DFT (r2SCAN) predicts that rubidium auride (space group Cmcm, no. 63) has a magnetization M of 0.0 μB/atom.

r2SCAN+rVV10 predicts that Ga7As5Se2I2 (space group Imm2) has a magnetization M of 0.0 μB/atom.

r2SCAN+D4 gives ordered Hg0.5Zn0.5Cl2 (space group I-4, no. 82) a magnetization M of 0.0 μB/atom.

DFT (r2SCAN) gives aluminum oxyhydroxide (space group R3m, no. 160) a magnetization M of 0.0 μB/atom.

DFT (r2SCAN) predicts that ScAuSi (space group F-43m, no. 216) has a magnetization M of 0.0 μB/atom.

DFT-PBEsol gives Li2ZnAl2O5 (space group Cc, no. 9) a magnetization M of 0.0 μB/atom.

rev-vdW-DF2 predicts that SrPb2As2 (space group R-3m, no. 166) has a magnetization M of 0.0 μB/atom.

r2SCAN+rVV10 gives Rb2TeBr4 (space group P4/mmm) a magnetization M of 0.0 μB/atom.

DFT (r2SCAN) predicts that Ag2GeWO6 (space group R-3, no. 148) has a magnetization M of 0.0 μB/atom.

r2SCAN+rVV10 predicts that NaYCl4 (space group P-1, no. 2) has a magnetization M of 0.0 μB/atom.

DFT (r2SCAN) gives Ba3In2O6 (space group I4/mmm) a magnetization M of 0.0 μB/atom.

DFT (r2SCAN) gives RbScP2O7 (space group R3m, no. 160) a magnetization M of 0.0 μB/atom.

DFT (r2SCAN) gives Th3Cd2C (space group Cmmm) a magnetization M of 0.0 μB/atom.

DFT (r2SCAN) gives Ac2Cu (space group R-3m, no. 166) a magnetization M of 0.0 μB/atom.

DFT (r2SCAN) gives BaTb2MgO5 (space group Pnma) (remark: 4f moments left out) a magnetization M of 0.0 μB/atom.

hybrid DFT (HSE06) predicts that Na2AuP (space group Cmcm) has a magnetization M of 0.0 μB/atom.